crystal  case  functional  remark  result
the reaction AlH2(Cp)* → AlH2* + (Cp)* on Al/Co-terminated CoAl(110)  -  harmonic transition-state theory on r²SCAN+rVV10//rev-vdW-DF2  the same calculation in rev-vdW-DF2 missed its lab check on barriers; an adsorbate's ring lies on the surface, and has nearly left its metal; the energy of spin polarization is rev-vdW-DF2's; the program warned about an electronic state; the slab's lower magnetic state isn't used  log10(k1/s⁻¹), forward step, T = 200 °C 5.5; log10(k1/s⁻¹), forward step, T = 300 °C 6.9; log10(k1/s⁻¹), forward step, T = 400 °C 7.9
the reaction TiCpCl3* + SiCl3* → TiCpCl2* + SiCl4* on Si-terminated C49-TiSi2(021) (axes a < c < b)  -  harmonic transition-state theory on optB88-vdW//rev-vdW-DF2  the same calculation in rev-vdW-DF2 missed its lab check on barriers; an adsorbed state has a lower form, perhaps behind a barrier; a lower path, on which other bonds change too, may exist  log10 of the site-normalized forward rate constant in s⁻¹ at unit coverages, 200 °C -3.7; log10 of the site-normalized forward rate constant in s⁻¹ at unit coverages, 300 °C -1.0; log10 of the site-normalized forward rate constant in s⁻¹ at unit coverages, 400 °C 1.0
2,3-dimethylbutadiene (dmbd) ligand-loss step Ru(dmbd)(CO)3* → Ru(CO)3* + dmbd* on Ru(0001) precovered with 3.8 NH per nm²  1.59 nm² cell, dmbd: 2,3-dimethylbutadiene  harmonic transition-state theory on r²SCAN+rVV10//rev-vdW-DF2  the same calculation in rev-vdW-DF2 missed its lab check on clean surfaces' barriers; a ligand is bound by another atom than usual; a lower path may have been missed; only an estimate, as no saddle converged; may be too fast, as any rise to the separated fragments isn't counted  log10(k1/s⁻¹), forward step, T = 200 °C -6.2; log10(k1/s⁻¹), forward step, T = 300 °C -2.7; log10(k1/s⁻¹), forward step, T = 400 °C -0.3
the reaction Hf(NH3)CpCl* → Hf(NH3)(Cp)* + Cl* on Hf/N-terminated HfN(100)  -  harmonic transition-state theory on r²SCAN+rVV10//rev-vdW-DF2  the same calculation in rev-vdW-DF2 missed its lab check on barriers  log10(k1/s⁻¹), forward step, T = 200 °C 7.7; log10(k1/s⁻¹), forward step, T = 300 °C 8.6; log10(k1/s⁻¹), forward step, T = 400 °C 9.2
reaction Sc(cyclo[CCHCHCHCH])CpCl* → ScCpCl* + cyclo[CCHCHCHCH]* on Sc/Si-terminated ScSi(010) (axes c < a < b)  -  harmonic transition-state theory on optB88-vdW//rev-vdW-DF2  the same calculation in rev-vdW-DF2 missed its lab check on barriers; the saddle has no imaginary mode on a rigid slab; DFT didn't follow the whole path  log10(k1/s⁻¹), forward step, T = 200 °C 0.8; log10(k1/s⁻¹), forward step, T = 300 °C 3.0; log10(k1/s⁻¹), forward step, T = 400 °C 4.5; log10(k_rev/s⁻¹) at 300 °C, per site at unit coverages 10.4
elementary step Ir(hfac)(CO)2* → Ir(hfac)(CO)* + CO* on Al-precovered Ir(111) (11.2 Al/nm²)  1.61 nm² cell, hfac: hexafluoroacetylacetonate  harmonic transition-state theory on optB88-vdW//rev-vdW-DF2  the same calculation in rev-vdW-DF2 missed its lab check on clean surfaces' barriers; the surface itself rearranges; it may split as it lands; the search may have missed a lower arrangement of the layer; may be too fast, as any rise to the separated fragments isn't counted  log10(k1/s⁻¹), forward step, T = 200 °C 3.5; log10(k1/s⁻¹), forward step, T = 300 °C 5.1; log10(k1/s⁻¹), forward step, T = 400 °C 6.2
HCHO* → CH2* + O* on Mo(110) precovered with 1.7 C6H6/nm²  1.75 nm² cell  harmonic transition-state theory on RPBE//rev-vdW-DF2  -  log10(k1/s⁻¹), forward step, T = 200 °C 8.0; log10(k1/s⁻¹), forward step, T = 300 °C 8.9; log10(k1/s⁻¹), forward step, T = 400 °C 9.6; log10(k_rev/s⁻¹) at 300 °C, per site at unit coverages -5.5
elementary step Rh(CH2CHCH2)(CO)2* → Rh(CH2CHCH2)(CO)* + CO* over Rh(211) in the presence of 7.5 preadsorbed NH species per nm²  1.07 nm² cell  harmonic transition-state theory on RPBE//rev-vdW-DF2  the layer rearranges into a higher form than its reference, and a lower one may exist; an earlier saddle may be higher; may be too fast, as any rise to the separated fragments isn't counted  log10(k1/s⁻¹), forward step, T = 200 °C 12.3; log10(k1/s⁻¹), forward step, T = 300 °C 12.4; log10(k1/s⁻¹), forward step, T = 400 °C 12.4; log10 of the probability of reaction per impinging gas molecule at 300 °C, provided the layer does not block it -7.7
the reaction MoF6* → MoF5* + F* on Si-terminated tetragonal MoSi2(112) precovered with 7.3 H per nm²  1.24 nm² cell  harmonic transition-state theory on r²SCAN+rVV10//rev-vdW-DF2  the same calculation in rev-vdW-DF2 missed its lab check on clean surfaces' barriers; the layer rearranges into a higher form than its reference, and a lower one may exist; a ligand has nearly left the adsorbed molecule; the surface itself rearranges; the saddle is mainly another motion than the bond's breaking; may be too fast, as any rise to the separated fragments isn't counted  log10(k1/s⁻¹), forward step, T = 200 °C 7.5; log10(k1/s⁻¹), forward step, T = 300 °C 8.4; log10(k1/s⁻¹), forward step, T = 400 °C 9.0
SiCl4* → SiCl3* + Cl* on Si-terminated NbSi2(10-12) with 13.7 Si/nm² preadsorbed  1.53 nm² cell  harmonic transition-state theory on rev-vdW-DF2  this method missed its lab check on clean surfaces' barriers; the layer has a lower arrangement that the search missed; may be too fast, as any rise to the separated fragments isn't counted  log10(k1/s⁻¹), forward step, T = 200 °C 8.4; log10(k1/s⁻¹), forward step, T = 300 °C 9.1; log10(k1/s⁻¹), forward step, T = 400 °C 9.5; log10 of the reactive sticking probability at 300 °C -3.0
H elimination from cyclo[C(CH)CHCHCHCH]* to cyclo[C(C)CHCHCHCH]* + H* on HfSi(210) with Si termination (axes b < c < a)  -  harmonic transition-state theory on rev-vdW-DF2  this method missed its lab check on barriers  log10(k1/s⁻¹), forward step, T = 200 °C 5.8; log10(k1/s⁻¹), forward step, T = 300 °C 7.0; log10(k1/s⁻¹), forward step, T = 400 °C 8.0; log10(k_rev/s⁻¹) at 300 °C, per site at unit coverages 8.3
reaction Co(CO)4* → Co(CO)3* + CO* on Co/Si-terminated CoSi(100) precovered with 2.6 N(CH3)2 per nm²  1.17 nm² cell  harmonic transition-state theory on RPBE//rev-vdW-DF2  an adsorbed state may be short-lived; it may split as it lands; the barrier may be too high, as the path starts above the reactants' lowest state; the saddle is mainly another motion than the bond's breaking; may be too fast, as any rise to the separated fragments isn't counted  log10(k1/s⁻¹), forward step, T = 200 °C 4.4; log10(k1/s⁻¹), forward step, T = 300 °C 5.8; log10(k1/s⁻¹), forward step, T = 400 °C 6.8